{"formula": "Zr2AuSb3", "sg": "P-4m2", "case": "(001) surface plane", "xc": "DFT (r2SCAN)", "workfunction [eV]": 4.71}